At the GGA-PBEsol level, the fcc Cu(111)/CsCl-type RuAl(110) interface (listed bottom to top, 18:8 surface-cell match, strain ≤ 1.3%, close-packed rows parallel) (remark: the same calculation in r2SCAN missed its lab check; an idealized interface) shows a work of adhesion between lower copper and upper RuAl of 3.33 J m⁻².
According to PBE0-D3(BJ), the gas-phase reaction MoCl5 + NH3 → MoCl4(NH2) + HCl (remark: not checked against measurements; the barrier from the reactants' complex may be much higher) has a Δ‡H (one step, 298 K, from separated reactants) of 14.8 kJ/mol and a ΔS_act at 298 K, 1 bar (one step, reactants at infinite separation) of -147 J/(mol K).
At the r2SCAN+rVV10 level, (Y, Nb)-codoped t-ZrO2 (P42/nmc) with dopants on 12.5% and 12.5% of cation sites, respectively (stress-free, Zr24Y4Nb4O64 SQS supercell, one configuration) shows an effective coordination number of yttrium of 7.8, an average first-shell bond length of Y of 2.313 Å, an effective coordination number of zirconium of 6.7, an average first-shell bond length of Zr of 2.156 Å, an effective coordination number of niobium of 4.3 and an average first-shell bond length of Nb of 1.914 Å.
At the LDA level, tetragonal (P42/nmc) Hf0.5Zr0.5O2 with Zn on 9.38% of the cation sites and compensating vacancies on 4.69% of the O sites (stress-free, one quasi-random Zr15Hf14Zn3O61 cell) (remark: not checked against measurements; the tetragonal cell is distorted, and is tetragonal only on average) shows a mean electronic dielectric constant of 5.22.
At the PBE0-D3(BJ) level, the gas-phase reaction InEt3 + NH3 → InEt2(NH2) + C2H6 (remark: not checked against measurements; the barrier from the reactants' complex may be much higher) shows a Δ‡H (one step, 298 K, from separated reactants) of 52.2 kJ/mol and a ΔS_act at 298 K, 1 bar (one step, reactants at infinite separation) of -157 J/(mol K).
At the r2SCAN+rVV10//rev-vdW-DF2 level, the reaction CH3C(CH2)CH3* → CH3C(CH2)CH2* + H* on Mo(110) (remark: the same calculation in rev-vdW-DF2 missed its lab check) shows a reaction barrier measured from the adsorbed reactant of 0.40 eV and an apparent activation energy relative to the gas-phase reactant of -1.41 eV.
According to PBEsol ΔSCF on r2SCAN+rVV10 geometries, an O atom (in CO; bonded to C) of reacted COS (split into CO (on Ru) and S (on Ru)) on Ru(0001) surface with a 1/4 ML p(2×2) oxygen adlayer in hcp hollow sites (surface concentration Γ = 0.99 nm⁻²) (remark: not checked against measurements; other products may be lower) has an O 1s binding energy shift relative to O bonded to C in gas-phase COS (work function of the adsorbate-free surface added) of -3.22 eV.
According to r²SCAN, interstitial O at the NiAl(110)/Ta-terminated WC-type TaN(0001) interface (1.51 nm² of interface per solute atom, surface cell ratio 13:20, relative rotation 16.1°, residual TaN strain 1.5% / -0.6%) (remark: not checked against measurements; an idealized interface, with no sites tried inside the TaN; the host has moments that may be an artifact; the conductor would break within itself first) has an interstitial-solute segregation energy to the NiAl fracture surface from bulk NiAl (negative for favorable segregation) of -2.68 eV.